First-principles data

Q: What does r2SCAN on a learned potential's paths give for Vac_Zn migration in CdZn₄Se₅ (I4̄m2) (ion charge: 2, path: the easiest that leads in all three directions)?
A: The 3D percolation barrier for hops only between the migrating ion's own lattice sites is 2.01 eV.

Task: estimate the r2SCAN+rVV10 on a learned potential's paths result for Vac_Ba migration in Ba₃Sr₃As₂P₄ (P6̄2m) (ion charge: 2, path: the easiest that leads in all three directions).
Answer: 3D percolation barrier for hops only between the migrating ion's own lattice sites 3.14 eV

Task: estimate the r2SCAN+rVV10 on a learned potential's paths result for Vac_Li migration in LiSc₃Br₈ (R3̄m) (path: the easiest that leads in all three directions).
Answer: 3D percolation barrier for hops only between the migrating ion's own lattice sites 0.62 eV

Task: estimate the r2SCAN on a learned potential's paths result for Vac_Y migration in Y₇ScO₁₂ (C2/c) (ion charge: 3, path: the easiest that leads in all three directions).
Answer: 3D percolation barrier for hops only between the migrating ion's own lattice sites 2.72 eV